{"compound": "KCd2GaO4", "space_group": "No. 121", "method": "r²SCAN+SOC", "spin-orbit-induced spin splitting in the valence band [meV]": 0.00, "conduction-band spin splitting [meV]": 0.00}
{"compound": "CaSn2Se3", "space_group": "No. 164", "method": "r²SCAN+SOC", "spin-orbit-induced spin splitting in the valence band [meV]": 0.00, "valence-band spin-splitting coefficient α [eV Å]": 0.00, "conduction-band spin splitting [meV]": 0.00, "coefficient α of the linear-in-k spin splitting in the conduction band [eV Å]": 0.00}